{"compound": "Mn2AlO5(OH)", "space_group": "Pmn21", "method": "HSE06 hybrid DFT", "computed electronic band gap [eV]": 2.57}
{"compound": "monoclinic Ga2MoO5", "space_group": "C2/m, No. 12", "method": "r2SCAN meta-GGA", "computed electronic band gap [eV]": 0.00}
{"compound": "rhombohedral Fe6Ni2Al", "space_group": "R-3, No. 148", "method": "r2SCAN meta-GGA", "computed electronic band gap [eV]": 0.00}
{"compound": "monoclinic PdCrSe3", "space_group": "P21/m, No. 11", "method": "r2SCAN+rVV10", "computed electronic band gap [eV]": 0.00}